Simulation summary

- InGaZnO4 (amorphous, quench rate = 270 K/ps), Zn atom (bonded to 4 O; 2.91 Å from the defect) at an O vacancy holding one H (charge +1; as H on metal; the missing O was bonded to 1 Ga and 3 Zn; nearest metals Ga at 1.8 Å, Zn at 2.1 Å, Zn at 2.3 Å, Zn at 2.8 Å and Zn at 2.9 Å): r2SCAN (remark: not checked against measurements; a learned potential made the glass; without the cell's charged background, about 0.2 eV higher per unit of positive charge; with the core hole its sign may differ) initial-state Zn 1s core-level binding energy shift relative to the Zn average in the defect-free film 0.08 eV, initial-state ΔBE(Zn 1s) vs. the same atom without the defect 0.09 eV